Computed values

Sr-Pd-Zn compound Sr2Pd4Zn5 in Fmmm, orthorhombic, neutral Pd vacancy (VPd), 33-atom supercell, referenced to the pure elements / DFT (LDA) (remark: doubtful: it includes the strain energy of another functional's geometry) / defect formation energy 2.02 eV
InGa2As2Sb in Cm, monoclinic, neutral Ga vacancy (VGa) (next to 3 As and 1 Sb), 36-atom supercell, referenced to the pure elements / DFT-PBEsol / defect formation energy 2.70 eV